Calculated properties

C40H24N2Ni2O10 (P-1) by r2SCAN+rVV10 => [10−1]-direction electron mass 9.6 m0
Y2RhAs (Amm2) by DFT-r2SCAN => 11 component of the elastic stiffness tensor in Voigt notation 146 GPa, 12 component of the elastic stiffness tensor in Voigt notation 80.7 GPa, 13 component of the elastic stiffness tensor in Voigt notation 77.0 GPa, 22 component of the elastic stiffness tensor in Voigt notation 163 GPa, 23 component of the elastic stiffness tensor in Voigt notation 56.0 GPa, 33 component of the elastic stiffness tensor in Voigt notation 158 GPa